Computed values

Crystal  Symmetry  Case  Functional  Averaged surface energy E_surf [J m-2]  Half the trace of the mean surface stress tensor (tensile positive) [N/m]
MnV2Se4  C2/m  (20-1) surface, ending in Se over VSe  r2SCAN  0.32  1.1
Ti₅S₈  C2/m  (001) surface plane, top layer 2 S, then 3 Ti and, on the other side, top layer 2 S, then 2 Ti  r2SCAN  0.72  0.5
CaNb₃O₈  Cm  (100) surface plane, top layer a half-occupied layer of Ca, then O  r2SCAN  0.99  2.6
YbAgSi  P6̄2m  (0001) surface plane, top layer Ag₃Si₂, then Yb₃Si and, on the other side, top layer Yb₃Si, then Ag₃Si₂  r2SCAN  1.46  0.4
ZrRu₆P₄  P6̄m2  (101̄0) surface plane, top layer Ru, then 2 P and, on the other side, top layer 2 Ru, then P  r2SCAN  2.31  2.6
Sc6Al2O  Fm-3m  (110) surface, ending in Sc2Al2O over 4 Sc and, on the other side, ending in 4 Sc over Sc2Al2O  r2SCAN  1.54  1.3
Sr₂Ir₂GaGe  P4mm  (001) surface plane, top layer Sr, then Ga and, on the other side, top layer Sr, then Ge  r2SCAN  0.32  0.7
Mn₅GaSe₈  F4̄3m  (110) surface plane, top layer MnSe₂, then MnSe₂ and, on the other side, top layer Mn₃GaSe₄, then MnSe₂  r2SCAN  0.51  0.5
Ca₂MgIr₄Ge₃  P4̄m2  (001) surface plane, top layer Ge, then 2 Ir and, on the other side, top layer Ca, then Ir  r2SCAN  1.36  1.2
V3S  I-42m  (100) surface, ending in V over 2 V and, on the other side, ending in 2 V over V2S2  r2SCAN  2.36  0.7
LaMn₂Si₂B  P4/mmm  (100) surface plane, top layer MnSi₂, then LaMnB and, on the other side, top layer LaMnB, then MnSi₂  r2SCAN  1.65  1.3
ScZr2Cu3Al3  Amm2  (011) surface, ending in Al over Cu and Sc and, on the other side, ending in ZrCuAl over Al, Cu and Zr  r2SCAN  2.00  1.1